First-principles data

When the (100) surface of Na2CrO4 (space group I-42m) (13.8 Å film) is calculated with optPBE-vdW (remark: doubtful: it includes the strain energy of another functional's geometry), the surface energy is 0.40 J/m2.

When the point defect V(Zr)× in trigonal hafnium zirconium tin selenide Hf2Zr2SnSe10 (space group P-3m1) (45-atom simulation cell) is calculated with r2SCAN+D3(BJ) (remark: doubtful: the moment doesn't fit the electron count, so bands are partly filled on this k-mesh), the M_tot per cell is 2.238 Bohr magnetons and the maximum site-projected spin moment is 0.250 Bohr magnetons.

When the point defect N(S) in rhombohedral ordered Cs2S0.5Se0.5 (space group R-3m) (site fraction 1/4) is calculated with DFT (r2SCAN) (remark: doubtful), the ΔE_sub is 5.59 eV.

When Sr2AuAl (space group R3m) is calculated with hybrid DFT (HSE06) (remark: doubtful: it includes the strain energy of another functional's geometry), the formation enthalpy is -0.46 eV per atom.

When the point defect Mg(In) in tetragonal Hf-Pd-In compound HfPd2In (space group P4/mmm) (1 in every 8, with +1.6% equibiaxial strain parallel to (001) in the ordered crystal's frame) is calculated with hybrid DFT (HSE06), the density of states within about 0.4 eV of the Fermi energy is 0.393 states/eV per atom.

When the (010) facet of monoclinic AsBa2OPZn2 (space group Cm) (10.1 Å slab) is calculated with GAM (remark: doubtful: it includes the strain energy of another functional's geometry), the surface energy is 0.62 J/m2.

We ran hybrid DFT (HSE06) on Ir2Ni5Ga (space group Fmmm) and found that its computed VBM–CBM gap is 0.00 eV.

We ran Stillinger-Weber (force field) on triclinic Cd2HgSSe2 (space group P1) and found that its G_VRH is 29.21 GPa, its modulus of elasticity (Hill average) is 74.66 GPa, its Poisson's ratio ν_H in the Hill approximation is 0.278, its longitudinal wave speed c_L in a polycrystal is 3.868 km/s, its isotropic aggregate V_S is 2.145 km/s and its θ_D from elastic constants is 237.7 K.

We ran DFT (r2SCAN) on Ir2RhPt12 (space group I4/m) and found that its computed VBM–CBM gap is 0.00 eV.

When the point defect Ga(V) in orthorhombic magnesium vanadium oxide MgVO3 (space group Cmcm) (site fraction 1/6) is calculated with BEEF-vdW, the M_tot per cell is 4 Bohr magnetons and the maximum site-projected spin moment is 0.916 Bohr magnetons.

When the (001) facet of orthorhombic rubidium strontium chloride RbSrCl3 (space group Pnma) (7.6 Å slab) is calculated with r2SCAN+SOC, the valence band maximum below the vacuum level is 6.95 eV.

We ran rev-vdW-DF2 on monoclinic hafnium vanadium tin sulfide HfV2SnS8 (space group Pm) and found that its computed VBM–CBM gap is 0.00 eV.

When tetragonal Cd2GeP4Pb (space group I-4) is calculated with DFT (r2SCAN), the electron band mass is 0.04 m_0.

When the point defect Al(Mn) in hexagonal francium manganese chloride FrMnCl3 (space group P63/mmc) (site fraction 1/6) is calculated with DFT (r2SCAN), the lattice parameter a is 7.430 Å, the cell length c is 6.109 Å, the average bond length at the dopant site (6 nearest neighbors) is 2.334 Å and the change in average atomic volume is -1.865 %.

We ran r2SCAN+D3(BJ)-ATM on the point defect S(O) in tetragonal zircon BiO4V (site fraction 1/24) and found that its ΔE_sub is 3.13 eV.

We ran DFT (r2SCAN) on the point defect V(Ag)× (13-fold site) in monoclinic Mg-Ag-Zn compound Mg5Ag5Zn2 (space group C2/m) (36-atom simulation cell) and found that its density of states within about 0.4 eV of the Fermi energy is 0.290 states/eV per atom.